DFT results

| Formula | Symmetry | System | Method | Remark | Result |
|---|---|---|---|---|---|
| VReS3Se | P3m1 | on the lattice of WReS3Se | r²SCAN+D3(BJ) | doubtful: the cells may be in different spin or electronic states, so their differences needn't come from the stated change | lowest zone-center optical phonon frequency (negative if imaginary) 25.97 cm-1 |
| W4NiGaC2 | P-6m2 | - | GGA-PBEsol | - | formation enthalpy 0.09 eV atom⁻¹ |